We ran WC on dhcp Co (ferromagnetic configuration) and found that its magnetic moment per atom is 1.60 μB per atom. In the lab, Co (hexagonal) shows a saturation moment per atom of 1.715 μB (saturation moment at 0 K).
When Ni3Fe in Pmmm, no. 47 is calculated with LDA, the magnetic moment per atom is 1.05 μB per atom. As measured, Fe0.25Ni0.75 (Pm-3m) has a saturation moment per atom of 1.22 μB (single crystal, 300 K, atomically ordered, volume magnetization).
We ran GGA-PBEsol on CaCe2O4 in Fd-3m, no. 227 and found that its magnetic moment per atom is 0.29 μB per atom.
When LaNiO2 in P4/mmm, no. 123 (uniaxially strained by +2.4% along [001], zero transverse strain) is calculated with LDA, the magnetic moment per atom is 0.03 μB per atom.
When CrIr3 in Pm-3m, no. 221 is calculated with GGA-PBEsol, the magnetic moment per atom is 0.30 μB per atom.
When Mn3NiAl4 in Fmmm, no. 69 is calculated with r²SCAN, the magnetic moment per atom is 1.16 μB per atom.
When Fe6In2SnPb3 in Imm2, no. 44 (pressurized to 9 GPa) is calculated with HSE12 (remark: not the ground state), the magnetic moment per atom is 1.34 μB per atom.
When TaNi in Pm-3m, no. 221 (cell parameters taken from TaCu) is calculated with LDA, the magnetic moment per atom is 0.00 μB per atom.
When Mn3Si in Fm-3m, no. 225 is calculated with MS-PBEl, the magnetic moment per atom is 0.75 μB per atom.
We ran rev-vdW-DF2 on MnI3 in P63/mcm, no. 193 (90° magnetic spiral) and found that its magnetic moment per atom is 0.00 μB per atom.
When WCo4Rh4 in Cm, no. 8 is calculated with GGA-PBEsol, the magnetic moment per atom is 0.61 μB per atom.
We ran HSE on MnWB in P4/mbm, no. 127 (remark: doubtful) and found that its magnetic moment per atom is 1.28 μB per atom.